Simulation summary

We ran B3LYP-D4/C-PCM with no outer waters on the [Ru(C3H4N2)2(OH)(H2O)3]²⁺ complex in water (octahedral, doublet, ligand bound by 2 ring N, protonated at ring N ×2; ligand, in any protonation state: imidazole) and found that its O-H bond distance (most positive H) is 0.972 angstrom, its ZPE correction is 624.5 kJ mol⁻¹ and its number of atoms coordinated to Ru is 6.
We ran RPBE on rescaled r2SCAN geometries on a free-standing (100) slab, 0.56 nm thick, of palladium monosilicide (PdSi) (space group Pnma) (8 atomic planes, Si termination top and bottom, bulk-truncated d12(Si–Pd) = 0.97 Å, 300 K, I ∥ [010]) (remark: not checked against measurements) and found that its ballistic electrical conductance per unit width with a rigid -0.2 eV shift of the Fermi level is 2.88 G₀/nm, its ballistic electrical conductance per unit width with a rigid -0.1 eV shift of the Fermi level is 2.86 G₀/nm, its ballistic electrical conductance per unit width with a rigid +0.1 eV shift of the Fermi level is 3.82 G₀/nm and its ballistic electrical conductance per unit width with a rigid +0.2 eV shift of the Fermi level is 4.52 G₀/nm.
We ran LDA on Lu-doped monoclinic HfO2 (P21/c) with Lu on 6.25% of cation sites and charge-compensating vacancies on 1.56% of O sites (Hf30Lu2O63 SQS supercell, one configuration, matched to the polar phase's (111) plane at +2% biaxial strain, own lowest-energy orientation) (remark: not checked against measurements) and found that its total energy difference with respect to the Pca2_1 ferroelectric film is -11.9 meV per formula unit.
We ran HSE06 on P on Mg's site in MgZn3Se4 (space group P-43m) (an ordered alloy) and found that its PL FWHM (300 K, hole capture, initial charge 0) is 0.54 eV.
When rs-Al0.75Sc0.25N doped with 8.33 cation% Ti and 8.33 anion% C (no applied stress, one SQS realization with cell contents Al32Sc12Ti4C4N44) is calculated with r2SCAN+rVV10, the mean atomic charge of Al from Bader analysis is 2.52 e, the mean atomic charge of Sc from Bader analysis is 1.88 e, the mean atomic charge of Ti from Bader analysis is 1.98 e, the mean atomic charge of N from Bader analysis is -2.31 e and the mean atomic charge of C from Bader analysis is -2.41 e.
We ran HSE06 on the (S_N–Fe_Ga) defect complex in gallium nitride (GaN) (charge +1, spin 5/2, about C3v symmetry, nucleus: S with 3 Ga at 2.26 Å and 1 Fe at 2.29 Å, part of the defect, 2.29 Å from the atom with the most spin) (remark: the isotropic part lacks core polarization) and found that its smallest-magnitude principal value of the ³³S hyperfine tensor is 9.88 MHz, its ³³S A-tensor eigenvalue with the middle absolute value is 9.88 MHz and its ³³S principal hyperfine coupling constant of largest magnitude is 16.0 MHz.
We ran rev-vdW-DF2//r2SCAN+rVV10 on HBr on alpha-Al2O3(1-102) bearing 4.1 singly coordinated OH and 4.1 bridging OH per nm² (coverage 0.82 per nm², reacted: split into Br (on Al) and H (on O), 1 Br-H bond opened) (remark: not checked against measurements; other products may be lower) and found that its adsorption energy of the reacted state relative to the gas-phase molecule (negative if exothermic) is -1.86 eV.
When Cd adatom on free-standing 1H-WS2 monolayer with a WS_6 vacancy, one W removed with all six nearest S (at the site where it adsorbs) is calculated with r2SCAN+rVV10, the Bader charge of Cd is 0.02 e, the site-projected moment of Cd (Hirshfeld scheme) is 0.04 Bohr magnetons, the total spin moment M_tot is 2 Bohr magnetons and the shortest Cd–W interatomic distance is 3.03 angstrom.
We ran r2SCAN+rVV10//rev-vdW-DF2 on cleavage of AlHBr* into AlH* + Br* on a D0₂₃ ZrAl3(110) slab terminated by Al (remark: this method puts whole depositions too far uphill) and found that its reaction energy with each species adsorbed separately is -0.11 eV.
When an ordered monolayer of the thiol C10H5F17S (R-SH → RS* + ½ H2, R = 1H,1H,2H,2H-perfluorodecyl) on clean Ni(111) single-crystal surface (2.75 × 10¹⁴ molecules/cm², 1 per cell) is calculated with optB88-vdW on rev-vdW-DF2 geometries (remark: not checked against measurements; uncertain by about 0.2 μB), the Δμ_spin of the ferromagnetic slab (coated − uncoated) is -0.6 μB per molecule.
When atomic H on Mo3Si(110), Si termination, precovered by 11.8 Si per nm² (simulation cell of 1.35 nm² in the surface plane) is calculated with rev-vdW-DF2 (remark: the surface itself rearranges), the total net Bader charge summed over the adsorbate atoms is -0.61 e, the work function shift upon adsorption is -0.01 eV and the wavenumber of the stiffest harmonic adsorbate mode is 2015 1/cm.
When Al on Ge's site next to P on Ge's site in α-quartz GeO2 (space group P3121) (charge +1, spin 1/2, about C1 symmetry, nucleus: P with 4 O at 1.52 to 1.55 Å, part of the defect, 4.12 Å from the atom with the most spin) is calculated with r2SCAN on HSE06 geometries (remark: HSE06, which gave the structure, may spread the hole too far; the isotropic part lacks core polarization), the isotropic hfcc a(³¹P) is -0.85 MHz and the b(³¹P) (A∥ = a + 2b) is 0.35 MHz.
We ran optB88-vdW//rev-vdW-DF2 on Hf(CpH)(NH2) adsorbed on Hf/N-terminated HfN(100) (remark: the same calculation in rev-vdW-DF2 missed its lab check) and found that its formation energy referenced to solid Hf and gas-phase CH4, NH3 and H2 is 3.06 eV.
When the gas-phase dissociation VCl3(NHtBu)⁻ → VCl2(NHtBu)⁻ (rearranged) + Cl is calculated with ωB97M-V//ωB97X-D3(BJ) (remark: not checked against measurements), the D(0 K) is 4.43 eV.
We ran B2GP-PLYP-D3(BJ)//ωB97X-D3(BJ) on the gas-phase dissociative ionization e⁻ + WOCl4(thf) → WOCl4 + THF⁺ + 2 e⁻ (thf: tetrahydrofuran) (remark: not checked against measurements) and found that its thermochemical threshold at 0 K is 10.34 eV.
When the sublimation 1/2 Al2(C6H14NO)2(tBu)4(s) → AlC14H32NO(g) (C6H14NO has SMILES CC(C)(C)NCC[O-]) (molecular crystal, space group P21/c, Z = 2 in the primitive cell, hypothetical structure based on the Ga analogue) is calculated with rev-vdW-DF2 (remark: this method missed its lab check on differences between like compounds; this functional's sublimation energies depend on the pseudopotentials), the static-lattice sublimation energy is 115.9 kJ mol⁻¹ and the ΔH_sub(298 K) estimated as ΔE_static − 2RT is 111.0 kJ mol⁻¹.